a-In-La-O (In:La = 5:1) containing an H_i defect, Fermi level at the conduction band edge, relative to ½H$_{2}$; r2SCAN meta-GGA (remark: a learned potential made the glass; not checked against measurements; some of its traps are shallow in r2SCAN, and may ionise in a larger cell); standard deviation over sites of the formation energy (charge -1): 0.42 eV
a-In-Ge-O (In:Ge = 5:1) containing an H_i defect, Fermi level at the conduction band edge, relative to ½H$_{2}$; HISS (remark: a learned potential made the glass; not checked against measurements; some of its traps are shallow in r2SCAN, and may ionise in a larger cell); standard deviation over sites of the formation energy (charge -1): 0.39 eV
oxygen vacancy in amorphous SnO$_{2}$, Fermi level at the conduction band edge, relative to ½O$_{2}$; r2SCAN meta-GGA (remark: a learned potential made the glass; not checked against measurements); standard deviation over sites of the formation energy (charge +2): 0.57 eV
an O vacancy holding one H in amorphous In-Ga-Sn-Zn oxide (In:Ga:Sn:Zn = 2:1:1:2), Fermi level at the conduction band minimum, against ½O2 and ½H2; DD-PBE0 (remark: a learned potential made the glass; not checked against measurements; some of its traps are shallow in r2SCAN, and may ionise in a larger cell; at some sites another trap is over 1 eV lower); standard deviation over sites of the formation energy (charge -1): 0.52 eV